formula & symmetry & case & functional & density of states N(E) averaged over approximately E$_{F}$ ± 0.4 eV [states/eV per atom] \\
\hline
CaPdRuGe$_{2}$ & #119 & Pd-site Pt, 1 in 5 & HSE06 hybrid DFT & 0.263 \\